Q: What does B2GP-PLYP-D3(BJ)//ωB97X-D3(BJ) give for the removal of one chlorine atom from an isolated ZrCl₂(OH) molecule to leave ZrCl(OH) (remark: not checked against measurements; a ground state's spin is unsure)?
A: The ΔE_diss(0 K) is 5.38 eV.

Q: What does ωB97M-V//ωB97X-D3(BJ) give for the gas-phase dissociation NiCl2(NHMe2) → NiCl(NHMe2) + Cl (remark: not checked against measurements)?
A: The ΔE_diss(0 K) is 3.36 eV.

Task: estimate the ωB97M-V//ωB97X-D3(BJ) result for the gas-phase bond fission As₂H₄ → 2 AsH₂ (parent molecule: diarsane) (remark: not checked against measurements).
Answer: ΔE_diss(0 K) 1.97 eV

Q: What does CCSD(T)//ωB97X-D3(BJ) give for the gas-phase dissociation EtSH → C2H5 + SH (parent molecule: ethanethiol) (remark: not checked against measurements)?
A: The ΔE_diss(0 K) is 3.10 eV.

Q: What does B2GP-PLYP-D3(BJ)//ωB97X-D3(BJ) give for the gas-phase dissociation CF3CH2CHF2 → CHF2CHCF3 + H (parent molecule: 1,1,1,3,3-pentafluoropropane) (remark: not checked against measurements)?
A: The ΔE_diss(0 K) is 4.37 eV.

Q: What does ωB97M-V//ωB97X-D3(BJ) give for gas-phase Sb(SiH₃)₂ fragmentation yielding Sb(SiH₃) and SiH₃ (remark: not checked against measurements)?
A: The ΔE_diss(0 K) is 2.39 eV.

Q: What does B2GP-PLYP-D3(BJ)//ωB97X-D3(BJ) give for the gas-phase dissociation StBu → tBu + S (parent molecule: tert-butanethiyl radical) (remark: not checked against measurements)?
A: The ΔE_diss(0 K) is 2.87 eV.

Task: estimate the CCSD(T)//ωB97X-D3(BJ) result for the gas-phase dissociation HfEtCl → HfEt + Cl (remark: not checked against measurements; the spin-orbit correction may lower a closed shell slightly too much).
Answer: ΔE_diss(0 K) 5.30 eV

Q: What does B2GP-PLYP-D3(BJ)//ωB97X-D3(BJ) give for Te–NH₂ bond cleavage in gas-phase Te(NH₂) (remark: not checked against measurements)?
A: The ΔE_diss(0 K) is 2.19 eV.

Task: estimate the PBE0-D3(BJ)//ωB97X-D3(BJ) result for the gas-phase dissociation Hacac → CH3CCHC(O)CH3 + OH (parent molecule: acetylacetone (enol)) (remark: not checked against measurements).
Answer: ΔE_diss(0 K) 5.11 eV

Task: estimate the r2SCAN-D4//ωB97X-D3(BJ) result for the gas-phase dissociation Hf(NMe2)(OMe) → Hf(OMe) + NMe2 (remark: not checked against measurements).
Answer: ΔE_diss(0 K) 3.58 eV

Task: estimate the B2GP-PLYP-D3(BJ)//ωB97X-D3(BJ) result for the gas-phase dissociation ZrCl2(NMe2) → ZrCl(NMe2) + Cl (remark: not checked against measurements; a ground state's spin is unsure).
Answer: ΔE_diss(0 K) 5.49 eV

Task: estimate the r2SCAN-D4//ωB97X-D3(BJ) result for the gas-phase dissociation HfCl2(OMe) → HfCl(OMe) + Cl (remark: not checked against measurements; the spin-orbit correction may lower a closed shell slightly too much).
Answer: ΔE_diss(0 K) 5.44 eV

Q: What does r2SCAN-D4//ωB97X-D3(BJ) give for gas-phase Mo(CO)₃(PH₃) fragmentation yielding Mo(CO)₂(PH₃) and CO (remark: not checked against measurements)?
A: The ΔE_diss(0 K) is 2.15 eV.

Q: What does ωB97M-V//ωB97X-D3(BJ) give for the gas-phase dissociation SnH2(NMe3) → SnH2 + NMe3 (remark: not checked against measurements)?
A: The ΔE_diss(0 K) is 1.02 eV.

Task: estimate the ωB97M-V//ωB97X-D3(BJ) result for gas-phase BH(PH₃) fragmentation yielding BH and PH₃ (remark: not checked against measurements).
Answer: ΔE_diss(0 K) 0.72 eV